Computed values

3C-SiC (F-43m) with P on 3.12% of the Si sites (1.5×10²¹ cm⁻³), periodic array of neutral dopants, at the undoped r2SCAN lattice, no spin-orbit coupling by r²SCAN (remark: the same calculation in HSE06 missed its lab check) -> calculated shift in band-gap energy when the undoped host is given as many electrons, balanced by a uniform positive background charge -0.013 eV, optical effective mass of the undoped host with the same number of electrons added in a jellium background 0.371 m_0, intraband plasma frequency of the pure host at equal electron doping with a homogeneous neutralizing background 2.37 eV
monoclinic ZrO2, zirconium–oxygen divacancy (VZr–VO), charge -1, spin 1/2, on the O site with 3 Zr at a mean 2.09 Å, about C1 symmetry, nucleus: O with 2 Zr at 2.15 to 2.22 Å, with the most spin by r²SCAN on HSE06 geometries (remark: this charge is never the stable one) -> nuclear quadrupole coupling constant of ¹⁷O -14.5 MHz, net spin within the atom's Voronoi cell 0.849 electrons
SiH3–SnH3 + H2O (aqueous Si–Sn cleavage, SiGeSn cluster model), 3 further explicit waters, in pure water, direct path with no adduct by DLPNO-CCSD(T)/CBS//B3LYP-D4 plus ωB97M-V/SMD solvation (remark: this method missed its lab check) -> complexation free energy at 25 °C (reactant complex minus separated reactants) 22.9 kJ/mol, relative free energy of the first TS at 25 °C (Si–O formation, Si–Sn rupture and H transfer, separated reactants taken as zero) 84.9 kJ/mol, Gibbs free energy change from the separated reactants to the bond-cleaved intermediate bearing a new group on the central atom at 25 °C 68.8 kJ/mol, ΔG(TS2, 2 H transfers) vs. separated reactants at 25 °C 80.3 kJ/mol, ΔG(separated reactants → product complex) at 25 °C -28.2 kJ/mol
polar orthorhombic (Pca21) ZrO2 with Sr on 6.25% of the cation sites and compensating vacancies on 3.12% of the O sites, stress-free, one quasi-random Zr30Sr2O62 cell by r²SCAN+rVV10 (remark: not checked against measurements) -> one third of the trace of the optical dielectric tensor 4.92
zinc-blende GaAs (F-43m), Sn on Ga's site next to interstitial H, charge 0, C3v symmetry by PBEsol at r²SCAN's lattice -> H–Sn bond length at the defect (64-site supercell, single k-point) 1.843 angstrom
elementary step *IrCl(CO)3 + *SiCl3 → *Ir(CO)3 + *SiCl4 on the Si-terminated (011) surface of IrSi (b < a < c setting) by harmonic transition-state theory on rev-vdW-DF2 (remark: this method missed its lab check on barriers; the surface itself rearranges; only an estimate, as no saddle converged) -> log10 of the site-normalized forward rate constant in s⁻¹ at unit coverages, 200 °C -5.6, log10 of the site-normalized forward rate constant in s⁻¹ at unit coverages, 300 °C -2.3, log10 of the site-normalized forward rate constant in s⁻¹ at unit coverages, 400 °C 0.0, log10(k_rev/s⁻¹) at 300 °C, per site at unit coverages 5.6
loss of one H atom from adsorbed CH3COH to the Rh(111) surface, leaving CH2COH* and H* by RPBE//rev-vdW-DF2 (remark: not checked against measurements) -> reaction energy with each species adsorbed separately 0.17 eV
one adsorbed Co atom on a (110)-oriented Mo substrate compressed by 1.5% along both in-plane directions by r²SCAN+rVV10 (remark: this method missed its lab check on metal adatoms; functionals disagree on its spin) -> adsorption energy relative to the free atom (negative = bound) -4.217 eV